r2SCAN+U+rVV10 predicts that Na2TlMnI6 (R3) has a net moment of 0.4 μB per atom.

r2SCAN gives Mg5ZrAu4 (P4/mmm) a mean Bader charge (Mg) of 1.53 e, a mean Bader charge (Zr) of -0.81 e and a mean Bader charge (Au) of -1.71 e.

r2SCAN predicts that Zr3Fe2Ga4 (C2/m) has a shear modulus of 65.2 GPa, a Young's modulus of 166 GPa, a Poisson ratio of 0.27, a density of 7.21 g/cm³, a hydrostatic bulk modulus of 118 GPa and a universal anisotropy index of 1.2.

r2SCAN+rVV10 gives KSnS4 (P21/c) an electrons per atom (filled shells, K 3p) of 6.0, a band centre from the valence band top (filled shells, K 3p) of -13.41 eV, an electrons per atom (filled shells, Sn 5s) of 1.2, a band centre from the valence band top (filled shells, Sn 5s) of -8.11 eV, an electrons per atom (filled shells, Sn 5p) of 2.0 and an electrons per atom (filled shells, S 3p) of 4.5.

r2SCAN predicts that ZrRhIn2 (Cmcm) has an absorption of a small sphere in water (400 to 700 nm) of 15 μm²/μm³ and an absorption of a small sphere in water (700 to 1350 nm) of 3.8 μm²/μm³.

r2SCAN gives Ni2RhTe4 (Imma) an interband ε2 (0.5 eV) of 35, an interband ε2 (0.75 eV) of 49, an interband ε2 (1 eV) of 33, an interband ε2 (1.25 eV) of 27, an interband ε2 (1.5 eV) of 20 and an interband ε2 (2 eV) of 17.

r2SCAN gives La2Co5Ni5 (Pmmm) a states at the Fermi level of 0.74 per eV per atom.

r2SCAN predicts that CaRhSn5 (P4/mmm) has a colour CIELAB (L*) of 84, a colour CIELAB (a*) of -1, a colour CIELAB (b*) of 0.00 and a colour CIELAB (C*) of 1.

r2SCAN+rVV10 predicts that C12H10Cl3NO3S (P21/m) has an electron mass (along b) of 6.3 m_e, an electron mass (at 5° from a) of 8.1 m_e and an electron mass (at 5° from the normal to the ab plane) of 34 m_e.

r2SCAN gives Ba2GdNbO6 (Fm-3m) a nearest neighbours (Nb–O) of 1.99 Å, a nearest neighbours (Gd–O) of 2.27 Å and a nearest neighbours (Ba–O) of 3.02 Å.

r2SCAN+rVV10 gives Tl2CeNp2Se6 (C2/m) an other spins edge below the valence band top of 0.64 eV and an other spins edge above the conduction band bottom of 0.95 eV.

r2SCAN gives Y3Sc2Cu3 (Immm) a states at the Fermi level per eV per atom of its element (Y 4d) of 0.89, a states at the Fermi level per eV per atom of its element (Sc 3d) of 1.19 and a states at the Fermi level per eV per atom of its element (Cu 3d) of 0.10.

r2SCAN predicts that CaWO4 (P2/c) has a mean electron mass of 4.10 electron masses.

r2SCAN gives MgPd2Bi (Fm-3m) (remark: metallic, and in good metals electrons carry most of the heat) a bulk over shear modulus of 4.56, a longitudinal sound speed of 3.64 km/s, a transverse sound speed of 1.50 km/s, a mean sound speed of 1.70 km/s, a Debye temperature of 192 K and a minimum lattice thermal conductivity of 0.53 W/(m K).

r2SCAN+U predicts that quadruple perovskite YMn3Al4O12 has a mean Bader basin volume (Y) of 11.4 Å³, a mean Bader basin volume (Mn) of 8.4 Å³, a mean Bader basin volume (Al) of 3.1 Å³ and a mean Bader basin volume (O) of 11.3 Å³.

r2SCAN+U gives FrV(PO4)2 (C2/m) a calculated band gap of 1.3 eV.